With r2SCANh, we obtain for InAlSb<sub>2</sub> (space group R3m) a calculated largest E<sub>g</sub> near the Fermi energy of 1.210 eV and a calculated energy gap between occupied and unoccupied states of 1.210 eV. With r2SCAN+D3(BJ)-ATM, we obtain for a neutral Sb-on-Ga antisite (next to 2 As and 2 Sb) in In2Ga2As3Sb (space group Pmm2) (32-atom cell) a calculated largest E<sub>g</sub> near the Fermi energy of 0.204 eV and a calculated energy gap between occupied and unoccupied states of 0.204 eV.